{"compound": "CuAuZnSiSe4", "space_group": "No. 82", "method": "r2SCAN", "formation enthalpy [eV per atom]": -0.4}